Simulation summary

Within PBEsol, the (100) surface of Ba2TeH2 (space group I4/mmm) (13.0 Å film) is found to have a calculated band gap E$_g$ of 0.5 eV.
Within HLE16, the (100) facet of MgSrBaAs$_2$ (space group Cmc2$_1$, no. 36) (t$_{film}$ = 4.5 Å) is found to have a calculated band gap E$_g$ of 1.5 eV.
Within r2SCAN50, Li$_3$Na$_2$SbO$_5$ (space group Cm, no. 8) is found to have a calculated band gap E$_g$ of 7.4 eV.
Within r²SCAN, a (10$\bar{1}$0) surface slab of InSc$_2$N (around 14 Å in thickness, indices relative to the ordered structure's axes, outermost In exchanged for Ga) is found to have a calculated band gap E$_g$ of 0.0 eV.
Within LDA, the (311) facet of L12 SnPt$_3$ (t$_{film}$ = 6.0 Å) is found to have a calculated band gap E$_g$ of 0.0 eV.
Ga2BiSb (space group P-4m2) was studied in SOGGA11-X, where its calculated band gap E$_g$ equals 0.4 eV.
Within PBEsol, InTi$_3$N (space group C2/m, no. 12) is found to have a calculated band gap E$_g$ of 0.0 eV.
Within HSE06, the (11-20) surface of YNi4Ga2Al (space group R-3m) (8.0 Å film) is found to have a calculated band gap E$_g$ of 0.0 eV.
Within HISS, the (001) facet of VCoO$_4$ (space group C2/m, no. 12) (t$_{film}$ = 11.8 Å) is found to have a calculated band gap E$_g$ of 3.3 eV.
Within r²SCAN, the (100) facet of In$_4$Ag (space group I4/m, no. 87) (t$_{film}$ = 3.4 Å) is found to have a calculated band gap E$_g$ of 0.0 eV.
The (010) facet of Ge$_2$Si$_2$C (space group Cm, no. 8) (t$_{film}$ = 5.4 Å) was studied in r2SCAN+rVV10, where its calculated band gap E$_g$ equals 0.0 eV.
Within r²SCAN, YRuZn2 (space group I4/mmm) is found to have a calculated band gap E$_g$ of 0.0 eV.
The (10$\bar{1}$0) facet of RhIr$_2$ (space group P$\bar{3}$m1, no. 164) (t$_{film}$ = 9.3 Å) was studied in PBEsol, where its calculated band gap E$_g$ equals 0.0 eV.
Al$_4$CdAs$_2$P$_2$S (space group Pm, no. 6) was studied in r2SCAN0, where its calculated band gap E$_g$ equals 3.0 eV.
The (110) surface of CaLaS2 (space group P4/mmm) (8.6 Å film) was studied in HSE06, where its calculated band gap E$_g$ equals 0.0 eV.
AlCa$_2$Sr (space group P4mm, no. 99) was studied in r2SCAN-L, where its calculated band gap E$_g$ equals 0.0 eV.
The (101) facet of ordered Sn$_{0.5}$Ge$_{0.5}$Se$_2$ (space group P$\bar{4}$2c, no. 112) (t$_{film}$ = 15.1 Å) was studied in HSE06, where its calculated band gap E$_g$ equals 1.2 eV.
Within HISS, the (100) facet of arsenopyrite-type FeAsSe (t$_{film}$ = 10.7 Å) is found to have a calculated band gap E$_g$ of 1.4 eV. When bulk FeAsSe (arsenopyrite type, P21/c) is measured, the band gap is 0.6 eV (ceramic, thermal gap, from resistivity at 600-900 K, resistivity vs temperature).
TiIrAl2 (space group I-4m2) was studied in PBEsol, where its calculated band gap E$_g$ equals 0.0 eV.
Within r²SCAN, the (11$\bar{2}$0) facet of SnIn$_2$SrO$_6$ (space group R$\bar{3}$, no. 148) (t$_{film}$ = 8.3 Å) is found to have a calculated band gap E$_g$ of 2.4 eV.
Within HSE12, the (11-20) surface of AgMnSe2 (space group P-3m1) (7.5 Å film) is found to have a calculated band gap E$_g$ of 0.0 eV.
The (010) facet of MoTiHf$_2$N$_2$ (space group Amm2, no. 38) (t$_{film}$ = 7.5 Å) was studied in HSE06, where its calculated band gap E$_g$ equals 0.0 eV.
Within HSE06+D3(BJ), SnTiHf$_2$S$_8$ (space group P2/m, no. 10) is found to have a calculated band gap E$_g$ of 1.1 eV.
The (11-20) surface of Nb4SnC2S (space group P-6m2) (6.5 Å film) was studied in r²SCAN, where its calculated band gap E$_g$ equals 0.0 eV.